Cs₇Sr₁₇I₃₉ in P1, #1 by r²SCAN+rVV10 → mass fraction released as I in the first step 6.9 %
RbSnIBr2 in P4/mbm by r²SCAN+rVV10 → mass fraction released as I in the first step 14.8 %
TlBiI₄ in P2/c, #13 by r²SCAN+rVV10 → mass fraction released as I in the first step 27.6 %